Σ75 (7-51)[11-2] symmetric tilt grain boundary in bcc Mo | r2SCAN meta-GGA | shortest Mo–Mo interatomic distance 2.38 Å